When ordered Mg0.25Zn0.75Te in I-42m, No. 121 (at T = 300 K) is calculated with r2SCAN+rVV10, the phonon frequency below which 50% of the heat is carried is 29 cm-1 and the phonon frequency below which 90% of the heat is carried is 66 cm-1.

When Gd3Y13O24 in C2, No. 5 (at T = 600 K) is calculated with r2SCAN meta-GGA, the phonon frequency below which 50% of the heat is carried is 57 cm-1 and the phonon frequency below which 90% of the heat is carried is 110 cm-1.

We ran r2SCAN meta-GGA on CdO in R3m, No. 160 (at T = 300 K) and found that its phonon frequency below which 50% of the heat is carried is 59 cm-1 and its phonon frequency below which 90% of the heat is carried is 132 cm-1.

When CsHoSiS4 in P2_12_12_1, No. 19 (at T = 300 K) is calculated with r2SCAN+rVV10, the phonon frequency below which 50% of the heat is carried is 40 cm-1 and the phonon frequency below which 90% of the heat is carried is 121 cm-1.

We ran r2SCAN meta-GGA on YPS in Pnma (at 600 K) and found that its phonon frequency below which 50% of the heat is carried is 83 cm-1 and its phonon frequency below which 90% of the heat is carried is 182 cm-1.

When Ca2TeO5 in C2/c (at 300 K) is calculated with r2SCAN meta-GGA, the phonon frequency below which 50% of the heat is carried is 68 cm-1 and the phonon frequency below which 90% of the heat is carried is 242 cm-1.

When Al2TeS2 in I4_1md, No. 109 (at T = 600 K) is calculated with r2SCAN+rVV10, the phonon frequency below which 50% of the heat is carried is 32 cm-1 and the phonon frequency below which 90% of the heat is carried is 177 cm-1.

We ran r2SCAN+U on Mg2Co3O8 in P-1, No. 2 (at T = 300 K) and found that its phonon frequency below which 50% of the heat is carried is 105 cm-1 and its phonon frequency below which 90% of the heat is carried is 216 cm-1.